crystal & space group & theory & remark & average electron effective mass [mₑ] \\
\hline
ordered AgInSe1.5S0.5 & Pc, monoclinic & WC & doubtful: the gap is so narrow that the bands may be inverted & 0.04 \\